Simulation summary

| Compound | Space group | System | Method | Remark | Result |
|---|---|---|---|---|---|
| SrPbSn2O6 | I-42m, #121 | (100)-plane biaxial strain: -1.5% | PBEsol | - | volume 13 Å³ per atom |
| InGaS2Se | Cm, #8 | - | PET-OMat-S (machine-learned potential) | - | shear modulus (Hill average) 13.77 GPa; Young's modulus (Hill average) 34.41 GPa; Poisson's ratio (Hill average) 0.249; longitudinal speed of sound in a polycrystal 3.154 km/s; transverse speed of sound in a polycrystal 1.823 km/s; elastic Debye temperature 202.7 K |
| MnFe | P-6m2, #187 | P-6m2 ordered phase, 56% dissimilar pairs | MACE-MPA-0 (machine-learned potential) | - | volume 11 Å³ per atom |
| Hf3Ru3GeSi2 | P-62m | - | PBEsol | - | lowest optical phonon at the zone centre (negative if imaginary) 82.14 cm⁻¹ |
| CH8N4O4S | P-1, #2 | at 1 GPa | HSE06+D3(BJ) | - | computed band gap 7.0 eV |
| LiFeI4 | P2/m, #10 | - | r²SCAN+rVV10 | - | formation energy -0.9 eV per atom |
| Hf2TaS2Se4 | P3m1 | - | MS1 | - | density of states within about 0.2 eV of the Fermi level 0.291 states/eV per atom |
| InMn2Rh3 | P4/mmm | -1.6% uniaxial strain along [001] | PBEsol | - | net magnetic moment 1.4 μB per atom |
| NbW5Mo | Fmm2, #42 | (001)-plane biaxial strain: +2.25% | r²SCAN+SOC | - | computed band gap 0.0 eV |
| In2BiS | R-3m, #166 | - | r²SCAN+D4 | doubtful | mean Fermi velocity 8.390 10⁵ m/s |
| K2Cu | P6/mmm, #191 | - | HSE06 | - | volume 40 Å³ per atom |
| MgInSnSb | P4mm, #99 | ε_[001] = -1.5%, uniaxial | HSE06 | doubtful | density of states within about 0.2 eV of the Fermi level 0.418 states/eV per atom; mean Fermi velocity 9.522 10⁵ m/s |
| Pb5SnSe4Te2 | Pm, #6 | - | PET-MAD-S 1.6 (machine-learned potential) | without LO-TO splitting | highest zone-center phonon frequency 132 cm⁻¹ |
| SrMgAg2In2 | P-3m1, #164 | (0001)-plane biaxial strain: -0.5% | r²SCAN | - | lattice constant a 4.734 Å; lattice constant c 7.638 Å; density 6.244 g/cm³; mean distance to the nearest neighbour 2.923 Å; shortest distance from In to its first shell of neighbours 2.750 Å; longest distance from In to its first shell of neighbours 3.507 Å |
| ordered BaAg2In1.5Ga0.5 | P-4m2, #115 | - | PBEsol | - | volume 25 Å³ per atom |
| Ga2Al4Sb3As3 | P3m1, #156 | - | r²SCAN | - | lowest optical phonon at the zone centre (negative if imaginary) 29.14 cm⁻¹ |
| Ba3Ti2O7 | Imm2, #44 | (010)-plane biaxial strain: -2% | PBEsol | doubtful | hole mass (harmonic mean over directions) 0.746 m_e |
| LaY5Bi6 | C2/m, #12 | ε_[100] = -2.4%, uniaxial | PET-MAD-S 1.6 (machine-learned potential) | - | energy relative to the unstrained cell 2.680 meV/atom; uniaxial stress, positive in tension -1.116 GPa |
| Ti2CoPd2Si4 | P-3m1 | +1.6% uniaxial strain along [11-20] | LDA (VWN) | - | density of states within about 0.2 eV of the Fermi level 0.597 states/eV per atom |
| ordered Ga0.8Al0.2P | I-4m2, #119 | - | r²SCAN | - | hole mass (harmonic mean over directions) 0.255 m_e |
| K2Li2HfTe4 | C2/m, #12 | - | AM05 | doubtful: it includes the strain energy of another functional's geometry | formation energy -1.0 eV per atom |
| In7Pb5 | Pmm2 | - | r²SCAN+SOC | - | volume 29 Å³ per atom |
| Mn4VFeSi2N2 | I422 | - | PBEsol | doubtful | density 6.668 g/cm³; mean distance to the nearest neighbour 1.984 Å; lattice constant a 5.164 Å; lattice constant c 7.670 Å; mean distance from the Si site to its 8 nearest neighbours 2.470 Å |
| W2MoCrN4 | P-6, #174 | - | PBEsol | - | net magnetic moment 0.0 μB per atom |